{"compound": "TaW₅Mo₄", "space_group": "P4/mmm, #123", "method": "r²SCAN", "calculated band gap [eV]": 0.0}
{"compound": "PdB₂O₄", "space_group": "I4̄2d, #122", "method": "GW (G0W0@r2SCAN)", "calculated band gap [eV]": 3.4}
{"compound": "EuAgMo₂O₈", "space_group": "I4̄, #82", "method": "HSE", "calculated band gap [eV]": 2.0}
{"compound": "HfCuAu2", "space_group": "Pmmn", "method": "r²SCAN", "calculated band gap [eV]": 0.0}
{"compound": "CuGa₂O(SeO₃)₃", "space_group": "Pmna, #53", "method": "HSE", "calculated band gap [eV]": 3.4}
{"compound": "SrRh₆SiSb₃", "space_group": "P6̄m2, #187", "method": "r²SCAN", "calculated band gap [eV]": 0.0}
{"compound": "K3NpBr6", "space_group": "P21/c", "method": "HSE", "calculated band gap [eV]": 3.8}
{"compound": "Na₄Pa₃TaN₈", "space_group": "R3̄m, #166", "method": "HSE", "calculated band gap [eV]": 2.8}